Calculated properties

compound & symmetry & case & functional & remark & result \\
\hline
single gas-phase pair of neutral F and Ne atoms & - & most stable electronic state found within the spin-unrestricted approach & scalar-relativistic r²SCAN & - & ⟨S^2⟩ at 1.3 Å separation 0.75; ⟨S^2⟩ at 1.4 Å separation 0.75; ⟨S^2⟩ at 1.5 Å separation 0.75; ⟨S^2⟩ at 1.6 Å separation 0.75; ⟨S^2⟩ at 1.8 Å separation 0.75; ⟨S^2⟩ at 2 Å separation 0.75 \\
zinc-blende InAs & F-43m & Ga on In's site, with the pure elements as reservoirs & DFT-HSE06 & not checked against measurements & formation energy ΔE_f with the Fermi level at the center of the bandgap -0.13 eV; defect charge state q (E_F at midgap) 0.00 e; defect formation energy ΔH_D,q (q = 0, E_F = E_V) -0.13 eV \\
gas-phase reaction Mo(iPr-amd)3 → Mo(iPr-amd)2 + iPr-amd & - & iPr-amd: N,N'-diisopropylacetamidinato & ωB97M-V//PBE0-D3(BJ) & not checked against measurements & bond dissociation enthalpy, ΔH_298 391.3 kJ mol⁻¹; Gibbs free energy of reaction at 298 K and 1 bar 317 kJ mol⁻¹; Gibbs free energy of reaction at 500 K and 1 bar 266 kJ mol⁻¹; Gibbs free energy of reaction at 700 K and 1 bar 215 kJ mol⁻¹ \\
amorphous InZnO_x (In/Zn = 1/2) & - & metal atom (of those within 4 Å) whose 1s level changes most at interstitial H (charge +1) & LAK ΔSCF on r²SCAN geometries & not checked against measurements; a learned potential made the glass & 1σ spread of the In 3d core-level binding-energy shift over 4 sites where that atom is In 0.23 eV \\